First-principles data

## Al7BN8 (space group Cm), interstitial Ni, an ordered alloy
DD-RSH-CAM results
remark: a lower state may be missing; the carriers may be the host's own; a charge may not be stable; this method missed its lab check
lowest stable charge: -2 e

## Zn7MgSe8 (space group F-43m), interstitial P atom, ordered phase of the alloy
DD-RSH-CAM results
remark: a lower state may be missing; a further charge may be stable; this method missed its lab check
lowest stable charge: -1 e

## YAG (Y3Al5O12) (space group Ia-3d), Nb on Y's site
DD-RSH-CAM results
remark: the carriers may be the host's own; a charge may not be stable
lowest stable charge: -1 e

## magnesium aluminate spinel (space group Fd-3m), interstitial Co atom
DD-RSH-CAM results
remark: a lower state may be missing; this method missed its lab check
lowest stable charge: -1 e

## ferroelectric LiNbO3 (space group R3c), Bi on Nb's site
DD-RSH-CAM results
lowest stable charge: -2 e

## BN (space group F-43m), Au on B's site
DD-RSH-CAM results
lowest stable charge: -2 e

## galena (lead sulfide) (space group Fm-3m), Pt replacing Pb
HSE06 hybrid DFT results
remark: this method missed its lab check
lowest stable charge: -2 e

## cadmoselite (cadmium selenide), Bi replacing Se
DD-RSH-CAM results
remark: a further charge may be stable; this method missed its lab check
lowest stable charge: -1 e

## Al4Sb3As (space group P-43m), Ni on Al's site, an ordered alloy
HSE06 hybrid DFT results
remark: a charge may not be stable; this method missed its lab check
lowest stable charge: -2 e

## HZO (HfZrO4) (space group P-1), W replacing Hf, ordered phase of the alloy
HSE06 hybrid DFT results
remark: a charge may not be stable; the carriers may be the host's own
lowest stable charge: -4 e